## YAG (Y3Al5O12), As dopant on an O site (As_O)
r2SCAN with HSE06 band edges results
remark: this method missed its lab check on levels
ZPL energy for hole capture by the -1 charge state: 4.04 eV
lattice relaxation energy for hole capture by the -1 charge state: 1.01 eV
average phonon energy ⟨ħω⟩ for hole trapping at a defect of charge -1: 65 meV
lower bound on the HR factor for hole capture at charge -1: 15.7
classical nonradiative hole-trapping barrier (defect charge -1 before capture): 2.25 eV
emission bandwidth at 300 K for hole capture by a center of charge -1: 0.65 eV

## a-InGaZnO4 (low density, 5.24 g/cc), Ga atom (bonded to 4 O; 3.23 Å from the defect) at interstitial H (charge -1; as a hydroxyl; nearest metals Zn at 2.4 Å, In at 2.6 Å, In at 3.0 Å, Ga at 3.2 Å and Ga at 3.2 Å)
HSE06 on r2SCAN geometries results
remark: such values missed their lab check; a learned potential made the glass; metals trap two of the electrons, and in HSE06 such forms are almost never as stable as charge +1; includes a lasting rearrangement of the glass
⁷¹Ga quadrupolar coupling constant C_Q: -22.6 MHz